Crystal & Space group & System & Theory & Remark & Result \\
\hline
GeSi₆C & P3m1, trigonal & biaxially strained by +0.5% in the (0001) plane & HSE06 & - & V/N 18 Å³ per atom \\
Pd3Sn4 & C2/m & - & LDA & - & calculated bandgap energy 0.0 eV \\
Cr₂WO₈ & P-3m1, trigonal & - & rVV10 & - & incompressibility 44 GPa \\
Ag₃Zn₄ & I4/mmm, tetragonal & - & PET-OMat-S (machine-learned potential) & - & incompressibility 81 GPa \\
lithium tetrathiophosphate (Li₃PS₄) & P-43m, cubic & - & LDA & - & calculated bandgap energy 2.8 eV \\
Zr4Cd & I4/mmm & - & SG4 & - & density of electronic states g(E) within roughly 0.2 eV on either side of the Fermi level 0.915 states/eV per atom \\
Cd₂Ca₂SiGe & Imma, orthorhombic & - & HSE06 & - & alloy formation enthalpy from the P4/nmm parent compounds CaCdGe and CaCdSi 0.330 meV atom⁻¹ \\
Cd₂ZnC₃N₆ & C2/m, monoclinic & - & HSE06 & - & calculated min. direct gap 3.732 eV \\
AuInAg & Ima2, orthorhombic & - & r2SCAN & - & formation enthalpy -0.1 eV per atom \\
Ge2N2O & Cmc21 & +2% uniaxial strain along [010], other dimensions held & r2SCAN & without LO-TO splitting & ω_max(Γ) 910 1/cm \\
PdTeSe & P21/c & +0.8% uniaxial strain along [010] & HSE06 & - & density of electronic states g(E) within roughly 0.4 eV on either side of the Fermi level 0.419 states/eV per atom \\
Hf₃CN₂ & I4/mmm, tetragonal & - & WC & doubtful: it includes the strain energy of another functional's geometry & formation enthalpy -1.6 eV per atom \\